crystal & system & theory & remark & result \\
\hline
amorphous SiO$_{2}$ slab bearing 4.1 OH per square nanometer of surface & band of the symmetric C-H stretch of CH3 bonded to Si (one mode per cell) at the reacting site after the step O-H* + SiMe2(NMe2)2 → O-SiMe(NMe2)2* + CH4, 1.5 nm² cell & r2SCAN+rVV10 & such values missed their lab check in r2SCAN+rVV10; one small patch, and a learned potential made the glass; the product may have lower forms & ν̃_harm 3020 cm⁻¹; anharmonic frequency (Morse estimate) 2893 cm⁻¹; harmonic wavenumber after deuteration (H → D) 2171 cm⁻¹ \\
(2×1)-reconstructed Si(001) with all other surface sites left bare & band of the Ge-Cl stretch of Cl bonded to Ge (one mode per cell) at the reacting site before the step Cl* + H* → HCl(g) (at the two atoms of one dimer (Ge-Cl and Ge-H)), 2.4 nm² cell & DFT-PBEsol & - & ν̃_harm 373 cm⁻¹ \\